Calculated properties

MgCdSSe (P3m1), ε$_{biax}$ = +2.4% in the (10$\bar{1}$0) plane, all other strains zero
functional: GGA-PBE
calculated bandgap: 1.18 eV

RbGaF4 (I-4m2), on the lattice of CsGaF4
functional: LDA
Voigt–Reuss–Hill shear modulus: 7.31 GPa
VRH Young's modulus: 18.45 GPa
C$_{11}$: 29.19 GPa
C$_{12}$: 11.25 GPa
C$_{13}$: 5.47 GPa